Computed values

## amorphous InGaZnO4, O atom (bonded to 1 In, 1 Ga and 1 Zn; 3.74 Å from the defect) at an O vacancy holding one H (charge -1; as H on metal; the missing O was bonded to 2 In and 1 Ga; nearest metals Ga at 2.1 Å, Ga at 2.3 Å, In at 2.6 Å, In at 2.8 Å and In at 3.5 Å)
r2SCAN results
remark: such values missed their lab check; a learned potential made the glass; it may ionize in a larger cell; metals trap two of the electrons, and in HSE06 such forms are almost never as stable as charge +1
¹⁷O quadrupolar coupling constant C_Q: 4.52 MHz
quadrupolar asymmetry parameter η<sub>Q</sub>: 0.29